[r2SCAN+rVV10] C₃H₄Cl₂CuN₂S (space group #14): conduction-band effective mass at 4° from the c axis = 28 m_e, electron effective mass along b = 29 m_e
[r2SCAN+rVV10] GdLaCs₂S₄ (space group #164): effective mass of electrons in the (001) plane = 0.60 m_e, c-axis electron effective mass = 0.76 m_e
[r2SCAN+rVV10] BaAsS₂ (space group #14): effective mass of electrons at an angle of 25° to [101] = 0.58 m_e, effective mass of electrons at an angle of 4° to [101̄] = 0.67 m_e, electron effective mass along b = 1.6 m_e
[r2SCAN+rVV10] SbBO₃ (space group #2): effective mass of electrons at an angle of 16° to [111̄] = 0.82 m_e, effective mass of electrons at an angle of 21° to [11̄0] = 1.1 m_e, effective mass of electrons at an angle of 4° to [011] = 2.9 m_e
[r2SCAN+rVV10] Cu₂CsSbCl₆ (space group #148): effective mass of electrons in the (001) plane = 0.64 m_e, c-axis electron effective mass = 3.3 m_e
[r²SCAN] Lu₃O₂F₅ (space group #62): c-axis electron effective mass = 0.50 m_e, electron effective mass m_e* along the a direction = 0.53 m_e, electron effective mass along b = 0.53 m_e
[r²SCAN] RbTiSbO4 (space group P21/m): electron effective mass along b = 1.3 m_e, electron mass 9° off the a-axis = 2.2 m_e, electron mass 9° off the ab-plane normal = 3.3 m_e
[r2SCAN+rVV10] C₁₄H₁₁N₅ (space group #2): effective mass of electrons at an angle of 23° to the crystallographic b axis = 4.2 m_e, effective mass of electrons at an angle of 24° to [101̄] = 13 m_e, effective mass of electrons at an angle of 17° to [101] = 19 m_e
[r2SCAN+U] Sr3Ti2VO8 (space group P-3m1): effective mass of electrons in the (001) plane = 0.57 m_e, c-axis electron effective mass = 1.0 m_e
[r2SCAN+rVV10] PuY₃Cs₃S₈ (space group #166): effective mass of electrons in the (001) plane = 7.1 m_e
[r²SCAN] CdNa₂OTe (space group #123): effective mass of electrons in the (001) plane = 0.17 m_e, c-axis electron effective mass = 0.21 m_e
[r²SCAN] KZrHP₂O₈ (space group #13): electron effective mass m_e* along the a direction = 1.2 m_e, electron effective mass along b = 2.1 m_e, out-of-plane (⊥ ab) electron effective mass m* = 40 m_e
[r2SCAN+rVV10] BaAgRb₂Cl₅ (space group #36): electron effective mass m_e* along the a direction = 0.38 m_e, c-axis electron effective mass = 0.49 m_e, electron effective mass along b = 0.61 m_e
[r²SCAN] CaO2 (space group Pna21): c-axis electron effective mass = 1.1 m_e, electron effective mass m_e* along the a direction = 5.6 m_e, electron effective mass along b = 7.7 m_e
[r2SCAN+U] MnLi₄GeO₆ (space group #5): electron effective mass along b = 4.8 m_e, electron mass 9° off the ab-plane normal = 5.6 m_e, electron mass 9° off the a-axis = 19 m_e
[r2SCAN+rVV10] OsCs₂S₄ (space group #11): electron effective mass along b = 3.5 m_e, electron mass 3° off the a-axis = 5.7 m_e, electron mass 3° off the ab-plane normal = 11 m_e
[r²SCAN] PrNaS₂ (space group #166): effective mass of electrons in the (001) plane = 0.50 m_e, c-axis electron effective mass = 0.67 m_e
[r2SCAN+rVV10] K2FeVS4 (space group Fddd): electron effective mass m_e* along the a direction = 0.64 m_e
[r2SCAN+U] MnFeF₅·2H₂O (space group #74): electron effective mass m_e* along the a direction = 2.9 m_e, electron effective mass along b = 7.9 m_e, c-axis electron effective mass = 22 m_e
[r2SCAN+rVV10] ReK₂Br₂Cl₄ (space group #12): electron effective mass along b = 1.6 m_e, c-axis electron effective mass = 1.9 m_e
[r²SCAN] ordered Cs₁.₅Na₀.₅ZnF₄ (space group #164): effective mass of electrons in the (001) plane = 0.55 m_e, c-axis electron effective mass = 0.52 m_e
[r²SCAN] Sr₆ScGaB₆O₁₈ (space group #148): effective mass of electrons in the (001) plane = 37 m_e
[r2SCAN+U+rVV10] Cs2CrCl2F4 (space group I4/mmm): c-axis electron effective mass = 40 m_e
[r2SCAN+U+rVV10] Tl3MnCl5 (space group I4/mcm): effective mass of electrons in the (001) plane = 0.77 m_e, c-axis electron effective mass = 8.2 m_e